DFT results

crystal & theory & remark & RI at 1550 nm \\
\hline
amorphous Sb50Se50 & r2SCAN with HSE06's shift & a learned potential made the glass & 3.884 \\
amorphous GeAsSbTe (atomic ratio Ge:As:Sb:Te = 24:26:20:30) & r2SCAN with HSE06's shift & a learned potential made the glass & 4.959 \\
amorphous GeAsTe (atomic ratio Ge:As:Te = 29:41:30) & r2SCAN with HSE06's shift & a learned potential made the glass & 4.366 \\
non-crystalline Si$_{6}$Sb$_{5}$Te$_{89}$ (at.%) & r2SCAN with HSE06's shift & a learned potential made the glass & 4.604 \\